| Compound | Symmetry | Theory | Remark | Highest phonon wavenumber at q = 0 (without LO–TO splitting) [cm-1] |
|---|---|---|---|---|
| TaTiCo6 | P-6m2 | PET-OMat-S (machine-learned potential) | without LO-TO splitting | 270 |